- triclinic C13H12N2O3 (space group P-1): r²SCAN+rVV10 shifted to the HSE06 gap optical absorption edge at 1 μm⁻¹ (direct transitions only) 4.69 eV, computed onset–gap separation (E_onset − E_gap) 0.67 eV, optical absorption edge at 10 μm⁻¹ (direct transitions only) 4.99 eV, α_direct at λ = 589 nm 0.00 per μm, maximum theoretical PV efficiency for a 0.5-micrometer-thick absorber (direct absorption only) 0.0 %
- rhombohedral Ga2RaBr6 (space group R3): r²SCAN+rVV10 shifted to the HSE06 gap optical absorption edge at 1 μm⁻¹ (direct transitions only) 4.22 eV, computed onset–gap separation (E_onset − E_gap) 0.01 eV, optical absorption edge at 10 μm⁻¹ (direct transitions only) 4.43 eV, α_direct at λ = 589 nm 0.00 per μm, maximum theoretical PV efficiency for a 0.5-micrometer-thick absorber (direct absorption only) 0.0 %
- monoclinic Sr3K2I8 (space group C2/m): r²SCAN+rVV10 shifted to the HSE06 gap optical absorption edge at 1 μm⁻¹ (direct transitions only) 5.21 eV, computed onset–gap separation (E_onset − E_gap) 0.14 eV, optical absorption edge at 10 μm⁻¹ (direct transitions only) 5.45 eV, α_direct at λ = 589 nm 0.00 per μm, maximum theoretical PV efficiency for a 0.5-micrometer-thick absorber (direct absorption only) 0.0 %
- monoclinic C3H5ClN2O (space group P2_1/c): r²SCAN+rVV10 shifted to the HSE06 gap optical absorption edge at 1 μm⁻¹ (direct transitions only) 5.89 eV, computed onset–gap separation (E_onset − E_gap) 0.22 eV, optical absorption edge at 10 μm⁻¹ (direct transitions only) 5.98 eV, α_direct at λ = 589 nm 0.00 per μm, maximum theoretical PV efficiency for a 0.5-micrometer-thick absorber (direct absorption only) 0.0 %
- monoclinic Ba2GeS4 (space group P2_1/m): r²SCAN+rVV10 shifted to the HSE06 gap optical absorption edge at 1 μm⁻¹ (direct transitions only) 3.52 eV, computed onset–gap separation (E_onset − E_gap) 0.03 eV, optical absorption edge at 10 μm⁻¹ (direct transitions only) 4.29 eV, α_direct at λ = 589 nm 0.00 per μm, maximum theoretical PV efficiency for a 0.5-micrometer-thick absorber (direct absorption only) 1.1 %
- monoclinic HgCa2Br6 (space group C2/m): r²SCAN+rVV10 shifted to the HSE06 gap optical absorption edge at 1 μm⁻¹ (direct transitions only) 3.37 eV, computed onset–gap separation (E_onset − E_gap) 0.32 eV, optical absorption edge at 10 μm⁻¹ (direct transitions only) 3.78 eV, α_direct at λ = 589 nm 0.00 per μm, maximum theoretical PV efficiency for a 0.5-micrometer-thick absorber (direct absorption only) 1.7 %
- monoclinic LaKP2Se6 (space group P2_1/c): r²SCAN+rVV10 shifted to the HSE06 gap optical absorption edge at 1 μm⁻¹ (direct transitions only) 3.10 eV, computed onset–gap separation (E_onset − E_gap) 0.11 eV, optical absorption edge at 10 μm⁻¹ (direct transitions only) 3.31 eV, α_direct at λ = 589 nm 0.00 per μm, maximum theoretical PV efficiency for a 0.5-micrometer-thick absorber (direct absorption only) 3.6 %
- tetragonal KAcC2N4 (space group I422): r²SCAN shifted to the HSE06 gap optical absorption edge at 1 μm⁻¹ (direct transitions only) 4.71 eV, computed onset–gap separation (E_onset − E_gap) 0.19 eV, optical absorption edge at 10 μm⁻¹ (direct transitions only) 5.10 eV, α_direct at λ = 589 nm 0.00 per μm, maximum theoretical PV efficiency for a 0.5-micrometer-thick absorber (direct absorption only) 0.0 %
- C24H12 (space group P21/c): r²SCAN+rVV10 shifted to the HSE06 gap optical absorption edge at 1 μm⁻¹ (direct transitions only) 3.12 eV, computed onset–gap separation (E_onset − E_gap) 0.15 eV, optical absorption edge at 10 μm⁻¹ (direct transitions only) 3.12 eV, α_direct at λ = 589 nm 0.00 per μm, maximum theoretical PV efficiency for a 0.5-micrometer-thick absorber (direct absorption only) 3.1 %
- triclinic C10H7Br2NO3S (space group P-1): r²SCAN+rVV10 shifted to the HSE06 gap optical absorption edge at 1 μm⁻¹ (direct transitions only) 3.68 eV, computed onset–gap separation (E_onset − E_gap) 0.12 eV, optical absorption edge at 10 μm⁻¹ (direct transitions only) 3.70 eV, α_direct at λ = 589 nm 0.00 per μm, maximum theoretical PV efficiency for a 0.5-micrometer-thick absorber (direct absorption only) 0.6 %
- monoclinic BaTlPS4 (space group P2_1/m): r²SCAN+rVV10 shifted to the HSE06 gap optical absorption edge at 1 μm⁻¹ (direct transitions only) 3.58 eV, computed onset–gap separation (E_onset − E_gap) 0.58 eV, optical absorption edge at 10 μm⁻¹ (direct transitions only) 4.04 eV, α_direct at λ = 589 nm 0.00 per μm, maximum theoretical PV efficiency for a 0.5-micrometer-thick absorber (direct absorption only) 1.3 %
- tetragonal ZrCaO3 (space group P4mm): r²SCAN shifted to the HSE06 gap optical absorption edge at 1 μm⁻¹ (direct transitions only) 5.70 eV, computed onset–gap separation (E_onset − E_gap) 0.64 eV, optical absorption edge at 10 μm⁻¹ (direct transitions only) 6.35 eV, α_direct at λ = 589 nm 0.00 per μm, maximum theoretical PV efficiency for a 0.5-micrometer-thick absorber (direct absorption only) 0.0 %
- C13H9Cl2N5O2S (space group P-1): r²SCAN+rVV10 shifted to the HSE06 gap optical absorption edge at 1 μm⁻¹ (direct transitions only) 4.58 eV, computed onset–gap separation (E_onset − E_gap) 0.06 eV, optical absorption edge at 10 μm⁻¹ (direct transitions only) 4.76 eV, α_direct at λ = 589 nm 0.00 per μm, maximum theoretical PV efficiency for a 0.5-micrometer-thick absorber (direct absorption only) 0.0 %
- monoclinic Tl5KCl6 (space group C2/m): r²SCAN+rVV10 shifted to the HSE06 gap optical absorption edge at 1 μm⁻¹ (direct transitions only) 3.53 eV, computed onset–gap separation (E_onset − E_gap) 0.03 eV, optical absorption edge at 10 μm⁻¹ (direct transitions only) 4.19 eV, α_direct at λ = 589 nm 0.00 per μm, maximum theoretical PV efficiency for a 0.5-micrometer-thick absorber (direct absorption only) 1.1 %
- monoclinic C16H19FO (space group P2_1): r²SCAN+rVV10 shifted to the HSE06 gap optical absorption edge at 1 μm⁻¹ (direct transitions only) 4.85 eV, computed onset–gap separation (E_onset − E_gap) 0.05 eV, optical absorption edge at 10 μm⁻¹ (direct transitions only) 5.65 eV, α_direct at λ = 589 nm 0.00 per μm, maximum theoretical PV efficiency for a 0.5-micrometer-thick absorber (direct absorption only) 0.0 %
- ZnWO4 (space group P2/c): r²SCAN shifted to the HSE06 gap optical absorption edge at 1 μm⁻¹ (direct transitions only) 4.55 eV, computed onset–gap separation (E_onset − E_gap) 0.14 eV, optical absorption edge at 10 μm⁻¹ (direct transitions only) 4.93 eV, α_direct at λ = 589 nm 0.00 per μm, maximum theoretical PV efficiency for a 0.5-micrometer-thick absorber (direct absorption only) 0.0 %